Calculations on V_Ti× in trigonal Co1 Si1 Ti1 in P31m (27-atom cell, from the pure elements) with SevenNet-l3i5 (machine-learned potential) yield a formation enthalpy of 2.87 eV. Calculations on a neutral Al vacancy in RhCuAl4 in I422 (24-atom cell, from the pure elements) with PBE yield a formation enthalpy of 1.56 eV. Calculations on V_Al× in tetragonal Al1 La1 O3 in I4/mcm (40-atom cell, from the pure elements) with PBE yield a formation enthalpy of 11.67 eV. Calculations on V_As× (site 3 of 4) in orthorhombic As6 Ga5 In1 in Pmm2 (24-atom cell, from the pure elements) with PBEsol yield a formation enthalpy of 2.56 eV. Calculations on a neutral Ag vacancy (next to 1 Bi, 3 In and 10 Li) in Li4Ag2InBi in R3m (32-atom cell, from the pure elements) with revPBE+D3(BJ) (remark: doubtful: it includes the strain energy of another functional's geometry) yield a formation enthalpy of 1.33 eV. With PET-OMAD-S+D3(BJ) (machine-learned potential), we obtain for S_Te× in tetragonal ordered CdTe0.5S0.5 in P-4m2 (32-atom cell, from the pure elements) a formation enthalpy of -0.79 eV. With PBEsol, we obtain for Ga_i× in trigonal As2 Ga3 P1 in P3m1 (24-atom cell, from the pure elements) (remark: doubtful) a formation enthalpy of 2.81 eV. Calculations on a neutral Mo-on-Ti antisite in TiMoC2 in R-3m (28-atom cell, from the pure elements) with PBE yield a formation enthalpy of 2.26 eV. Calculations on V_Si× in rhombohedral C2 Nb1 Si1 in R3m (28-atom cell, from the pure elements) with MACE-MPA-0 (machine-learned potential) (remark: doubtful: it relaxed to a cell whose proportions differ from the given one's by over 8%) yield a formation enthalpy of 4.70 eV. With optB86b-vdW, we obtain for N_i× in tetragonal C1 Hf1 N1 Zr1 in P4/mmm (32-atom cell, from the pure elements) (remark: doubtful: it includes the strain energy of another functional's geometry) a formation enthalpy of 2.69 eV. Calculations on Sb_Al× (next to 3 As and 1 Sb) in monoclinic Al3 As2 Sb1 in Cm (30-atom cell, from the pure elements) with PBEsol (remark: doubtful: it includes the strain energy of another functional's geometry) yield a formation enthalpy of 1.88 eV. Calculations on V_Sn× (site 2 of 2) in monoclinic ordered SnGe0.5Si1.5N4 in Pm (28-atom cell, from the pure elements) with PBE yield a formation enthalpy of 7.20 eV. Calculations on V_Se× in orthorhombic Pb3 S2 Se1 in Immm (30-atom cell, from the pure elements) with PW91 (remark: doubtful: it includes the strain energy of another functional's geometry) yield a formation enthalpy of 1.71 eV. Calculations on V_O× (site 2 of 8) in monoclinic ordered Hf0.25Zr0.25Ti0.5O2 in Cm (36-atom cell, from the pure elements) with r²SCAN+D3(BJ)-ATM (remark: doubtful: it includes the strain energy of another functional's geometry) yield a formation enthalpy of 6.04 eV. With PBE, we obtain for a neutral Zn vacancy in TiZnTe4 in P2/m (24-atom cell, from the pure elements) (remark: doubtful: it includes the strain energy of another functional's geometry) a formation enthalpy of 0.34 eV. Calculations on a neutral Ge vacancy in GeSiO4 in I-4 (30-atom cell, from the pure elements) with PET-OMat-S (machine-learned potential) yield a formation enthalpy of 9.52 eV. Calculations on V_In× (site 2 of 2) in rhombohedral ordered InGa0.5Al0.5S3 in R3 (30-atom cell, from the pure elements) with PBEsol yield a formation enthalpy of 4.98 eV. With MACE-MPA-0 (machine-learned potential), we obtain for V_Nb× in rocksalt NbC (54-atom cell, C-rich) a formation enthalpy of 3.45 eV. Calculations on a neutral Al vacancy in In2GaAlN4 in P3m1 (32-atom cell, from the pure elements) with r2SCAN yield a formation enthalpy of 8.40 eV. Calculations on H_i× in hexagonal ordered Ta0.25Nb0.75N in P-6m2 (24-atom cell, from the pure elements) with PBE (remark: doubtful: it includes the strain energy of another functional's geometry) yield a formation enthalpy of 0.99 eV. Calculations on V_Pt× in rhombohedral Ag1 Cu3 Pt1 in R3m (35-atom cell, from the pure elements) with r²SCAN+SOC (remark: doubtful: it includes the strain energy of another functional's geometry) yield a formation enthalpy of 1.84 eV. With SevenNet-0 (machine-learned potential), we obtain for Li_i× in trigonal ordered In0.5Ga0.5N in P3m1 (under +1% of biaxial strain in the (0001) plane (on the ordered crystal's own axes), 36-atom cell, from the pure elements) a formation enthalpy of 0.09 eV. Calculations on Na_Br× in rhombohedral ordered NaCl0.5Br0.5 in R-3m (28-atom cell, from the pure elements) with LDA yield a formation enthalpy of 5.28 eV. Calculations on V_Si× in orthorhombic ordered SrNiSi0.5Ge0.5 in Pmm2 (24-atom cell, from the pure elements) with PBE (remark: doubtful: it includes the strain energy of another functional's geometry) yield a formation enthalpy of 1.97 eV.